Calculated properties

Within DD-PBE0 on HSE06 geometries, Pd on Zn's site in wurtzite ZnO (P63mc) (charge 0, spin 1, about Cs symmetry, nucleus: Pd with 4 O at 2.12 to 2.14 Å, part of the defect and with the most spin) (remark: transition-metal guests' couplings missed their lab check; the orbital term is left out, and may be large) is found to have a ¹⁰⁵Pd isotropic hyperfine parameter a of 84.1 MHz and a ¹⁰⁵Pd axial hyperfine constant b (with A∥ = a + 2b) of -7.18 MHz.